Q: What does r2SCAN with spin–orbit coupling give for K₂Be₅As₄ (Cmcm, #63)?
A: The VB spin splitting is 0.00 meV, the valence-band spin-splitting coefficient α is 0.00 eV Å, the conduction-band spin splitting is 0.00 meV and the conduction-band spin-splitting coefficient α is 0.00 eV Å.

Task: estimate the r2SCAN with spin–orbit coupling result for Rb₂Na₂SiO₄ (Pbca, #61).
Answer: VB spin splitting 0.00 meV, valence-band spin-splitting coefficient α 0.00 eV Å, conduction-band spin splitting 0.00 meV and conduction-band spin-splitting coefficient α 0.00 eV Å

Q: What does r2SCAN with spin–orbit coupling give for Na₂LiIrCl₆ (R3, #146)?
A: The VB spin splitting is 9 meV and the conduction-band spin splitting is 6 meV.

Q: What does r2SCAN with spin–orbit coupling give for NbON (C2/m, #12)?
A: The VB spin splitting is 0.00 meV, the valence-band spin-splitting coefficient α is 0.00 eV Å, the conduction-band spin splitting is 0.00 meV and the conduction-band spin-splitting coefficient α is 0.00 eV Å.